Simulation summary

Within r²SCAN, orthorhombic lanthanum indate is found to have a bulk modulus of 159 GPa.

C8H6ClN3O (space group P-1) was studied in r²SCAN+rVV10, where its bulk modulus equals 15 GPa.

BaMg2Ir2 (space group I4/mmm) was studied in r²SCAN, where its bulk modulus equals 75 GPa.

Within r²SCAN, Zr3AsN (space group Cmcm) is found to have a bulk modulus of 170 GPa.

HoRhIn5 intermetallic (space group No. 123) was studied in r²SCAN, where its bulk modulus equals 81 GPa.

Within r²SCAN, AgMgPt2O6 (silver magnesium platinum oxide) (space group No. 65) is found to have a bulk modulus of 185 GPa.

Within r²SCAN, Na3BN2 (space group No. 14) is found to have a bulk modulus of 51 GPa.

W3Mo8 (space group C2/m) was studied in r²SCAN, where its bulk modulus equals 286 GPa.

Within r²SCAN, Ca4P6O19 (space group No. 2) is found to have a bulk modulus of 69 GPa.

Within r²SCAN, NiPt2Zn (space group Cmmm) is found to have a bulk modulus of 213 GPa.

Within r²SCAN+rVV10, Sn3Se4 (tin selenide) (space group No. 12) is found to have a bulk modulus of 46 GPa.

Within r²SCAN, Y2Pd5Si2 (yttrium palladium silicide) (space group No. 123) is found to have a bulk modulus of 140 GPa.

Within r²SCAN, ZrNiSi (zirconium nickel silicide) (space group No. 62) is found to have a bulk modulus of 173 GPa.

Within r²SCAN+rVV10, Nb(S2)(P2S6) (space group No. 64) is found to have a bulk modulus of 15 GPa.

Within r²SCAN, ordered SrIn1.5Al0.5 (space group No. 156) is found to have a bulk modulus of 41 GPa.

Ca3Ni2Pd7 intermetallic (space group No. 166) was studied in r²SCAN, where its bulk modulus equals 111 GPa.